Calculated properties

Al(CH3)3 on Ru(0001) with 9.8 preadsorbed O atoms per nm², 1.02 nm² cell by optB88-vdW//rev-vdW-DF2 (remark: the same calculation in rev-vdW-DF2 missed its lab check on clean surfaces; an adsorbed state may be short-lived) => E_ads (negative if bound) -1.39 eV, shift in adsorption energy vs. the clean surface (positive if weaker) 0.35 eV
H2O adsorbed on (111)-oriented rhodium after prior adsorption of 1.9 C₅H₅ groups per nm², 1.57 nm² cell by RPBE//rev-vdW-DF2 (remark: the same calculation in rev-vdW-DF2 missed its lab check on clean surfaces) => E_ads (negative if bound) -0.11 eV
RuF5 adsorbed on the Al-terminated RuAl(100) surface pre-covered by 22.3 Ru nm⁻², 1.07 nm² cell by RPBE//rev-vdW-DF2 (remark: the same calculation in rev-vdW-DF2 missed its lab check on clean surfaces; the layer rearranges into a lower form than its reference; an adsorbed state may be short-lived; it may split as it lands; the layer has a lower arrangement that the search missed; the layer is metastable) => E_ads (negative if bound) -4.64 eV, shift in adsorption energy vs. the clean surface (positive if weaker) 3.13 eV
Al(C2H5)3 adsorbed on Al-terminated θ-CuAl2(001) precovered with 1.1 iPr-amd per nm², 1.83 nm² cell, iPr-amd: N,N'-diisopropylacetamidinate by r2SCAN+rVV10//rev-vdW-DF2 (remark: the same calculation in rev-vdW-DF2 missed its lab check on clean surfaces; the surface itself rearranges; the layer rearranges into a higher form than its reference, and a lower one may exist) => E_ads (negative if bound) -1.28 eV